First-principles data

Compound	Functional	Metal gate EWF [eV]
TiN/HfO2 (1.8 nm)/SiO2 (0.7 nm) gate stack with 1 Al and 2 Zr in the cap plane, 3 vacancies in the oxygen plane and 4 vacancies in the contact plane	PBEsol interface line-up with HSE06 oxide band edges	4.51
TiC electrode on a bilayer dielectric of 1.9-nm-thick HfO2 and 0.7-nm-thick SiO2 with 3 nitrogen atom(s) in the oxygen plane and 4 aluminum atom(s) in the contact plane	PBEsol interface line-up with HSE06 oxide band edges	4.23